Calculated properties

Task: estimate the MACE-MPA-0 (machine-learned potential) result for Mg₄Ni₃ in C2/m.
Answer: volume 16.3 A^3/atom

Q: What does GGA-PBEsol give for AlGa₂P₃ in Cmc2₁?
A: The excess enthalpy over a mechanical mixture of P63mc GaP and P63mc AlP is 2.221 meV/atom.

Task: estimate the PET-MAD-S 1.6 (machine-learned potential) result for Zn5Se2Te3 in R3m.
Answer: second-order elastic constant C44 24.05 GPa

Q: What does GGA-PBEsol give for Pd substituting for Cr in MgCr₂S₄ (magnesium thiochromite) in Fd3̄m (25% Pd) (remark: doubtful: the moment doesn't fit the electron count, so bands are partly filled on this k-mesh)?
A: The calculated highest occupied to lowest unoccupied eigenvalue gap is 0.000 eV.